{"compound": "monoclinic Ga₄Y₃Zn₇", "space_group": "C2/m", "system": "point defect Nᵢ", "method": "r2SCAN", "binding energy for single-N insertion [eV]": 0.53, "relaxation volume of one N interstitial [Å3]": 8.1, "net cell magnetic moment change ΔM for one added N atom [μ_B]": 0.00}
{"compound": "MgCu8", "space_group": "I4/mmm", "system": "(301) surface, slab: large", "method": "r2SCAN", "E_ad of H using r²SCAN [eV]": -0.39, "E_ad of S using r²SCAN [eV]": -1.63, "E_ads(H) − E_ads(S) (r2SCAN) [eV]": 1.23}
{"compound": "orthorhombic BaPRbS₄", "space_group": "Pnma", "method": "r2SCAN", "electron effective mass [m_0]": 0.89}
{"compound": "tetragonal CuFe", "space_group": "P4/mmm", "method": "r2SCAN", "average volume per atom [Å^3/atom]": 11.8}